Q: What does r²SCAN give for the (100) facet of YCuO3 in Pbcm, no. 57 (YO2-terminated, with O beneath, from the bulk band edges)?
A: The electron affinity is 4.43 eV.

Task: estimate the HSE result for the (112) facet of Ge5Si11 in Cm, no. 8 (Ge3Si5-terminated, with Ge2Si6 beneath, from the bulk band edges).
Answer: ionization potential 5.05 eV

Task: estimate the DD-RSH-CAM result for Li replacing Mg in Mg3TeSe2 in Cc, no. 9 (at (0.03, 0.24, 0.5), Wyckoff 4a) (remark: further charges may be stable).
Answer: transition level above valence band (0/-1) 1.12 eV and transition level below conduction band (0/-1) 2.92 eV

Q: What does HSE give for the (001) facet of Cs2Ni(NO3)4 in P-1, no. 2 (CsO-terminated, with O beneath, from the bulk band edges)?
A: The electron affinity is 1.86 eV.

Task: estimate the HSE result for the (010) surface of LiGaO2 in Pna21 (ending in LiGaO2 over LiGaO2, from the bulk band edges).
Answer: ionization potential 7.94 eV

Q: What does r²SCAN give for the (001) facet of Pd3Be in Cmcm, no. 63 (Pd-terminated, with PdBe beneath)?
A: The tensile surface stress averaged over directions is 1.5 N/m.

Q: What does r2SCAN with HSE06 band edges give for N replacing S in BaCu2GeS4 in P3_121, no. 152 (crystallographic site 6c, frac. coords. [0.09, 0.76, 0.5])?
A: The transition level above valence band (0/-1) is 0.84 eV and the transition level below conduction band (0/-1) is 1.54 eV.

Q: What does r2SCAN with HSE06 band edges give for interstitial O in ZnTi(BO3)2 in P2_1/c, no. 14?
A: The transition level above valence band (+2/+1) is 0.75 eV, the transition level below conduction band (+2/+1) is 3.64 eV, the transition level above valence band (+1/0) is 1.02 eV, the transition level below conduction band (+1/0) is 3.37 eV, the transition level above valence band (0/-2) is 2.42 eV and the transition level below conduction band (0/-2) is 1.97 eV.